DFT results

- LuTaB4 (P6/mmm): r²SCAN net moment 0.00 μB/atom
- PbSn3Ge2Te6 (P3m1): r2SCAN+rVV10 net moment 0.00 μB/atom
- Pb<sub>2</sub>TiVO<sub>6</sub> (Ima2, No. 46): r2SCAN+U net moment 0.00 μB/atom
- Tl2HgSiSe4 (I-42m): r2SCAN+rVV10 net moment 0.00 μB/atom
- TlYCdTe<sub>3</sub> (Cmcm, No. 63): r²SCAN net moment 0.00 μB/atom
- SmNiZn<sub>2</sub> (Cmcm, No. 63): r²SCAN (remark: 4f moments left out) net moment 0.00 μB/atom
- Pt<sub>2</sub>SiS<sub>6</sub> (Pnnm, No. 58): r2SCAN+rVV10 net moment 0.00 μB/atom
- Cs<sub>3</sub>VTe<sub>4</sub> (Cmc2<sub>1</sub>, No. 36): r2SCAN+rVV10 net moment 0.00 μB/atom
- Y<sub>2</sub>Bi<sub>12</sub>O<sub>14</sub>(TeO<sub>3</sub>)<sub>4</sub>Te<sub>2</sub>S (Fmm2, No. 42): r2SCAN+rVV10 net moment 0.00 μB/atom
- CsRbHgGe (Ama2, No. 40): r2SCAN+rVV10 net moment 0.00 μB/atom
- Os<sub>2</sub>GaGe<sub>2</sub> (P-4c2, No. 116): r²SCAN (remark: the magnetic order is undecided) net moment 0.09 μB/atom
- Na2TaH6 (P-62m): r²SCAN net moment 0.00 μB/atom
- CaNbO3 (Pnma): r2SCAN+rVV10 net moment 0.00 μB/atom
- Pt<sub>2</sub>SnSb<sub>2</sub>Te (P2<sub>1</sub>, No. 4): r2SCAN+rVV10 net moment 0.00 μB/atom
- Hg<sub>2</sub>Ta<sub>2</sub>O<sub>7</sub> (Fd-3m, No. 227): HSE net moment 0.00 μB/atom
- ScIr2Al (Fm-3m): r²SCAN net moment 0.00 μB/atom
- TiNiPd<sub>2</sub> (P4/mmm, No. 123): r²SCAN net moment 0.00 μB/atom
- chernovite (yttrium arsenate): r²SCAN net moment 0.00 μB/atom
- LiNiCr(PO<sub>4</sub>)<sub>2</sub> (Cm, No. 8): r2SCAN+U net moment 0.00 μB/atom
- Cu<sub>3</sub>Mg<sub>2</sub>TaO<sub>6</sub> (C2/m, No. 12): r2SCAN+U net moment 0.00 μB/atom
- Cu<sub>4</sub>Pb<sub>3</sub>Ge (I4/mmm, No. 139): r²SCAN net moment 0.00 μB/atom
- Be4GeTe5 (P3m1): r2SCAN+rVV10 net moment 0.00 μB/atom
- ZrBeGe (P6<sub>3</sub>/mmc, No. 194): r²SCAN net moment 0.00 μB/atom
- tin selenide (SnSe) (Cmc2<sub>1</sub>, No. 36): HSE net moment 0.00 μB/atom